Simulation summary

Formula  Symmetry  Functional  Interband part of Im ε(ω) at a photon energy of 3 eV  Interband part of Im ε(ω) at a photon energy of 5 eV
C1b MnPtSb  -  DFT-r2SCAN  12  6.9
PtCu$_2$  I4$_1$/amd, tetragonal  DFT-r2SCAN  11  5.1